Na4O3Sn (space group Cc, no. 9) by r²SCAN -> closest Sn–O contact distance 2.02 angstrom, closest Na–O contact distance 2.24 angstrom